Computed values

formula & symmetry & method & result \\
\hline
AsGe$_{5}$La$_{8}$ & I$\bar{4}$ & DFT-r2SCAN & La 5d PDOS at E$_{F}$ (states/eV/La atom) 1.17; La 4f PDOS at E$_{F}$ (states/eV/La atom) 0.085; Ge 4s PDOS at E$_{F}$ (states/eV/Ge atom) 0.010; Ge 4p PDOS at E$_{F}$ (states/eV/Ge atom) 0.11; As 4s PDOS at E$_{F}$ (states/eV/As atom) 0.010; As 4p PDOS at E$_{F}$ (states/eV/As atom) 0.064 \\
BaCa3Se4 & P63/mmc & r2SCAN+rVV10 & E above hull 37 meV per atom; cohesive energy 4.77 eV per atom; ρ$_{calc}$ 4.25 g/cm^3 \\
AlTi$_{2}$V$_{2}$ & C2/m & DFT-r2SCAN & number of electrons in occupied 3d states per Ti atom 2.9; centre of gravity of the occupied Ti 3d states with respect to the Fermi energy -1.58 eV; number of electrons in occupied 3d states per V atom 3.9; centre of gravity of the occupied V 3d states with respect to the Fermi energy -1.56 eV; number of electrons in occupied 3p states per Al atom 2.6; centre of gravity of the occupied Al 3p states with respect to the Fermi energy -2.77 eV \\
Cs$_{3}$HoSe$_{6}$Tm$_{2}$ & C2/m & r2SCAN+rVV10 & electron effective mass 0.45 m_0 \\